When antimony selenoiodide (SbSeI) (Pnma) (+2.25% biaxial strain in the (001) plane, other dimensions held) is calculated with r²SCAN+D3(BJ), the total energy per atom referenced to zero strain is 4.718 meV/atom and the average of the two in-plane principal stresses (tension taken as positive) is 1.020 GPa.
We ran EAM (force field) on Ag9Cu (C2/m) (+1% uniaxial strain along [001]) and found that its total energy per atom referenced to zero strain is 0.387 meV/atom and its uniaxial stress (tension positive) is 0.737 GPa.
When palmierite-type strontium orthovanadate (+1.5% uniaxial strain along [1-100], other dimensions held) is calculated with MACE-MPA-0 (machine-learned potential), the total energy per atom referenced to zero strain is 1.005 meV/atom and the uniaxial stress (tension positive) is 1.421 GPa.
We ran DFT (PBEsol) on In4AlN4As (R3m) (-1.2% uniaxial strain along [0001]) (remark: doubtful) and found that its total energy per atom referenced to zero strain is 1.282 meV/atom.
When Pt2Si3 (P6_3/mmc) (+1% uniaxial strain along [11-20]) is calculated with PET-OMat-S (machine-learned potential), the total energy per atom referenced to zero strain is 0.565 meV/atom and the uniaxial stress (tension positive) is 1.070 GPa.
When ordered In0.5Ga0.5As (P3m1) (+1.6% biaxial strain in the (10-10) plane) is calculated with PET-MAD-S 1.6 (machine-learned potential), the total energy per atom referenced to zero strain is 5.117 meV/atom and the average of the two in-plane principal stresses (tension taken as positive) is 1.911 GPa.
We ran PET-OMat-S (machine-learned potential) on Sr2MgNbO6 (C2/m) (-3% biaxial strain in the (001) plane) and found that its total energy per atom referenced to zero strain is 15.23 meV/atom and its average of the two in-plane principal stresses (tension taken as positive) is -6.212 GPa.
We ran PET-OMat-S (machine-learned potential) on Ta7W (C2/m) (+4.5% shear strain between [010] and [001]) and found that its total energy per atom referenced to zero strain is 5.114 meV/atom and its tangential stress is 2.073 GPa.
When BaLi4Sb2 (R-3m) (+6.75% shear strain between [0001] and [11-20]) is calculated with PET-OMat-S+D3(BJ) (machine-learned potential), the total energy per atom referenced to zero strain is 5.872 meV/atom and the tangential stress is 1.175 GPa.
We ran CAM-B3LYP on SC16 gallium arsenide (-1.5% uniaxial strain along [111]) and found that its total energy per atom referenced to zero strain is 2.336 meV/atom and its uniaxial stress (tension positive) is -2.298 GPa.
We ran PET-OMat-S (machine-learned potential) on CoNi3Sn2 (P-3m1) (-3.6% biaxial strain in the (0001) plane) and found that its total energy per atom referenced to zero strain is 41.57 meV/atom and its average of the two in-plane principal stresses (tension taken as positive) is -12.98 GPa.
We ran r2SCAN meta-GGA on BeCdZnSe3 (Imm2) (-1.2% uniaxial strain along [010]) and found that its total energy per atom referenced to zero strain is 0.883 meV/atom and its uniaxial stress (tension positive) is -0.967 GPa.